Simulation summary

rev-vdW-DF2 predicts that Ni(cyclo[CCHCHCHCH]) adsorbed on Al/Ni-terminated NiAl(110) precovered with 1.8 Ni(Cp) per nm² (slab area 1.64 × 10⁻¹⁴ cm² per cell) (remark: this method missed its lab check on clean surfaces; the clean surface's cell may differ in width) has an adsorption energy relative to that on the clean surface (positive = destabilized) of -0.01 eV.
RPBE//rev-vdW-DF2 gives CH₂OH on Ru(0001) with preadsorbed ethylbenzene (1.3 molecules/nm²) (1.59 nm² cell, PhEt: ethylbenzene) (remark: the same calculation in rev-vdW-DF2 missed its lab check on clean surfaces; the clean surface's cell may differ in width) an adsorption energy relative to that on the clean surface (positive = destabilized) of 0.18 eV.
rev-vdW-DF2 predicts that NH₂ on acac-precovered Ir(111) (3.1 acac/nm²) (1.61 nm² cell, acac: acetylacetonate) (remark: this method missed its lab check on clean surfaces; the layer rearranges into a lower form than its reference; the layer has a lower arrangement that the search missed; the search may have missed a lower arrangement of the layer; the clean surface's cell may differ in width) has an adsorption energy relative to that on the clean surface (positive = destabilized) of 0.77 eV.
optB88-vdW//rev-vdW-DF2 gives NH₃ on Rh(111) at an initial Cp coverage of 1.9 nm⁻² (slab area 1.57 × 10⁻¹⁴ cm² per cell) (remark: the same calculation in rev-vdW-DF2 missed its lab check on clean surfaces; the clean surface's cell may differ in width) an adsorption energy relative to that on the clean surface (positive = destabilized) of 0.23 eV.
rev-vdW-DF2 gives SiI₃ on the Co/Si-terminated (100) surface of CoSi at an initial O coverage of 7.7 atoms nm⁻² (slab area 1.17 × 10⁻¹⁴ cm² per cell) (remark: this method missed its lab check on clean surfaces; the surface itself rearranges; the layer rearranges into a lower form than its reference; an adsorbed state may be short-lived; the layer has a lower arrangement that the search missed) an adsorption energy relative to that on the clean surface (positive = destabilized) of 0.35 eV.
rev-vdW-DF2 gives CH₃ on Mo(110) at an initial Cp coverage of 2.3 nm⁻² (slab area 1.75 × 10⁻¹⁴ cm² per cell) (remark: this method missed its lab check on clean surfaces; the clean surface's cell may differ in width) an adsorption energy relative to that on the clean surface (positive = destabilized) of 0.04 eV.
rev-vdW-DF2 predicts that adsorbed Si₂H₆ on a NiSi(111) surface terminated by nickel and silicon and already carrying 1.9 acetylacetonate ligands per square nanometer (1.54 nm² cell, acac: acetylacetonate) (remark: this method missed its lab check on clean surfaces; an adsorbed state may be short-lived; the clean surface's cell may differ in width; it binds differently on the clean surface) has an adsorption energy relative to that on the clean surface (positive = destabilized) of 0.00 eV.
r2SCAN+rVV10//rev-vdW-DF2 gives Al(CH3)3 adsorbed on Al-terminated θ-CuAl2(001) precovered with 1.6 hfac per nm² (1.83 nm² cell, hfac: hexafluoroacetylacetonate) (remark: the same calculation in rev-vdW-DF2 missed its lab check on clean surfaces; the surface itself rearranges; the clean surface's cell may differ in width) an adsorption energy relative to that on the clean surface (positive = destabilized) of 0.00 eV.
rev-vdW-DF2 predicts that HCl adsorbed on Al/Sc-terminated Al3Sc(111) precovered with 8.6 Cl per nm² (1.16 nm² cell) (remark: this method missed its lab check on clean surfaces; an adsorbed state may be short-lived; it binds differently on the clean surface) has an adsorption energy relative to that on the clean surface (positive = destabilized) of 0.18 eV.
RPBE//rev-vdW-DF2 predicts that Si2Cl6 adsorbed on Si-terminated NbSi2(10-12) precovered with 3.9 CH3O per nm² (1.53 nm² cell) (remark: the same calculation in rev-vdW-DF2 missed its lab check on clean surfaces; the surface itself rearranges; the layer rearranges into a higher form than its reference, and a lower one may exist; an adsorbed state may be short-lived; it binds differently on the clean surface) has an adsorption energy relative to that on the clean surface (positive = destabilized) of 0.46 eV.
rev-vdW-DF2 gives Co(iPr-amd)2 adsorbed on Si-terminated CoSi2(111) precovered with 5.4 Cl per nm² (1.49 nm² cell, iPr-amd: N,N'-diisopropylacetamidinate) (remark: this method missed its lab check on clean surfaces; includes a transfer of charge that depends on the cell, and is probably overstated; it binds differently on the clean surface) an adsorption energy relative to that on the clean surface (positive = destabilized) of 0.50 eV.
rev-vdW-DF2 gives cyclo[CCHCHCHCH] adsorbed on Si-terminated C54-TiSi2(111) precovered with 8.8 Si per nm² (slab area 1.36 × 10⁻¹⁴ cm² per cell) (remark: this method missed its lab check on clean surfaces; the surface itself rearranges) an adsorption energy relative to that on the clean surface (positive = destabilized) of 0.31 eV.
optB88-vdW//rev-vdW-DF2 predicts that AlH3(N(CH3)3) adsorbed on Al-terminated RuAl(100) precovered with 16.7 O per nm² (1.07 nm² cell) (remark: the same calculation in rev-vdW-DF2 missed its lab check on clean surfaces; the surface itself rearranges; the layer rearranges into a lower form than its reference; an adsorbed state may be short-lived; it may split as it lands; the layer has a lower arrangement that the search missed; it binds differently on the clean surface) has an adsorption energy relative to that on the clean surface (positive = destabilized) of 1.61 eV.